CaMgOsH₆ in F4̄3m / DFT-r2SCAN / density ρ 5.18 g/cm^3 / signed distance to the hull of all other phases (positive above) 21 meV/atom / crystal binding energy relative to isolated atoms 3.41 eV per atom
ZrReTc in Imma / DFT-r2SCAN / volume 17.2 Å^3/atom
Li₆BeO₄ in P4₂/nmc / DFT-r2SCAN / density ρ 2.23 g/cm^3 / signed distance to the hull of all other phases (positive above) 24 meV/atom / crystal binding energy relative to isolated atoms 4.38 eV per atom
RbLuHfO₄ in P2/m / r2SCAN+rVV10 / heat of formation -3.35 eV per atom
MgZnSn₂O₆ in R3 / DFT-HSE06 / calculated VBM–CBM gap 3.65 eV
D022 titanium trialuminide / PET-MAD scaled to r2SCAN, in a cluster expansion on structures that the potential relaxed and DFT didn't / order–disorder T_c (MLIP cluster expansion, rescaled to DFT) 3410 K / DFT-scaled temperature for complete loss of chemical long-range order from an MLIP cluster expansion (CE) 3480 K / antisite fraction at 1000 K (MLIP cluster expansion scaled to DFT) 0.0 % / DFT-scaled ordering energy (ML potential cluster expansion) 208 meV/atom
garnet-type Ca₃Zn₃Te₂O₁₂ / DFT-r2SCAN / ε_inf 3.63 / lowest optical phonon frequency at Γ 83 cm⁻¹ / highest Γ-point phonon frequency including LO–TO splitting 756 cm⁻¹
RaAgAu in I4₁md / DFT-r2SCAN / magnetization M 0.00 Bohr magnetons per atom